gamma-Nb4N3 (space group I4/mmm), Ce substituting for Nb (4-fold site), 25% Ce by DFT-r2SCAN -> near-Fermi-level density of states (DOS, window half-width ≈ 0.4 eV) 0.804 states/eV per atom
Co₂PtPd (space group P4/mmm, tetragonal) by DFT-r2SCAN -> length of lattice vector a 2.662 Å, c 14.95 Å, crystal density 13.14 g/cm^3, mean distance to the closest neighbouring atom 2.649 Å, separation of the closest pair of atoms 2.646 Å